Formula  Symmetry  System  Method  Remark  Result
Ba2P  Fd-3m  (001) surface, 9.8 Å film  PET-OMAD-S (machine-learned potential)  -  surface formation energy 0.2 J m-2
Ca2Pd2Al4SiGe  Amm2  -  DFT (r2SCAN)  -  volume 19 Å³/atom
Sb₄Te₃  R-3m  Ti_Sb center (6-fold site), sublattice concentration 1/16  DFT (PBEsol)  doubtful: the moment doesn't fit the electron count, so bands are partly filled on this k-mesh  computed gap between the highest occupied and lowest unoccupied levels 0.000 eV
Mn₈N  -  (111)-oriented film, thickness: approx. 8 Å  hybrid DFT (HSE06)  -  net magnetization 3.1 μB/atom
VSiSb  P4/nmm  -  PBEsol+DMFT  -  largest paramagnetic-state d-shell local moment at long times 0.134 Bohr magnetons; instantaneous d-shell moment (maximum over sites) 1.836 Bohr magnetons
disilicon carbide (Si₂C)  I-4m2  -  v2-sregTM  -  electronic density of states near the Fermi level (within about 0.4 eV) 0.136 states/eV per atom
HfZrN₂  P-6m2  Ta_Zr center, sublattice concentration 1/9  MACE-MPA-0 (machine-learned potential)  -  energy of substitution 1.3 eV
Pt₂Au (110)  I4/mmm  t_film = 9.9 Å  LDA (VWN)  doubtful: it includes the strain energy of another functional's geometry  surface formation energy 2.1 J m-2
trititanium aluminide (Ti₃Al)  Pmmn  (100) slab, t_film = 9.2 Å  TM  doubtful: it includes the strain energy of another functional's geometry  surface formation energy 2.3 J m-2
CrPO₅  Cc  -  DFT (r2SCAN)  -  largest local magnetic moment (spin contribution) 0.884 Bohr magnetons
Cd2ZnS3  P63mc  (10-10) surface, 3.5 Å film  DFT (r2SCAN)  -  computed minimum vertical band gap 2.489 eV
iron tetraphosphide (FeP₄)  -  (110)-oriented film, thickness: approx. 9 Å  hybrid DFT (HSE06)  -  computed VBM–CBM gap 1.6 eV
TiIrO4  -  (110) film, about 9 Å thick ({100} on the underlying tetragonal axes), with S for the outermost O  HSE12s  -  electronic density of states near the Fermi level (within about 0.2 eV) 0.253 states/eV per atom
WMoAl₂N₄  P3m1  -  PET-MAD-S 1.6 (machine-learned potential)  -  second-order elastic constant C44 45.40 GPa; Hill-averaged Poisson ratio 0.352; aggregate compressional wave velocity V_P 6.751 km s⁻¹; transverse acoustic velocity v_T in polycrystalline form 3.229 km s⁻¹; Debye temperature Θ_D from the average sound velocity 483.6 K
Sc₄AgZn₂In  R-3m  Mg_Zn center, sublattice concentration 1/8  HSE12s  -  electronic density of states near the Fermi level (within about 0.4 eV) 0.555 states/eV per atom
Tl₃SCl  C2/m  In_Tl center (next to 3 S), sublattice concentration 1/18  rVV10  -  computed gap between the highest occupied and lowest unoccupied levels 0.098 eV